First-principles data

Calculations on the (010) surface of Ga2AlP2Sb [Cm] (6.0 Å film) with hybrid DFT (HSE06) yield a surface energy per unit area of 0.8 J m⁻².
Calculations on the Ru2CoAl2(001) surface [No. 139] (thickness t = 14.0 Å) with PBEsol+DMFT yield a long-time d-shell moment in the paramagnet (maximum over sites) of 1.515 Bohr magnetons, a largest unscreened (instantaneous) d-shell local moment of 1.886 Bohr magnetons and a QP mass enhancement of 2.948.
With hybrid DFT (HSE06), we obtain for the Au3Sn2Sb2(110) surface [No. 12] (thickness t = 4.0 Å) (remark: doubtful: it includes the strain energy of another functional's geometry) a surface energy per unit area of 0.4 J m⁻².
With hybrid DFT (HSE06), we obtain for ordered AlP0.8As0.2 [No. 8] a min. internuclear distance of 2.368 Å.